{"formula": "amorphous InGaZnO4", "case": "Ga atom (bonded to 4 O; 3.86 Å from the defect) at interstitial H (charge -1; as H on metal; nearest metals Zn at 1.6 Å, Zn at 1.7 Å, Zn at 3.0 Å, Ga at 3.1 Å and Zn at 3.2 Å)", "xc": "DFT-r2SCAN", "remark": "such values missed their lab check; a learned potential made the glass; usually not the lowest form at this charge", "C_Q (e²qQ/h) of ⁷¹Ga [MHz]": -7.4, "electric field gradient asymmetry parameter": 0.88}